DFT results

Pt cluster with 6 atoms on Ru(0001), best structure from the search, no reaction with the substrate / RPBE (remark: the same calculation in r2SCAN+rVV10 missed its lab check; a larger cell may hold a lower, longer shape) / cluster binding energy per atom vs. separated adatoms on the surface (positive = bound) 0.28 eV / detachment energy of one atom to an isolated adatom 0.68 eV / formation energy per atom with respect to bulk metal -0.09 eV / per-atom atomization energy of the supported cluster, to free atoms and the bare surface 4.92 eV / dissociation energy into adsorbed 4-atom and 2-atom clusters 0.88 eV / dissociation energy into adsorbed 3-atom and 3-atom clusters 0.51 eV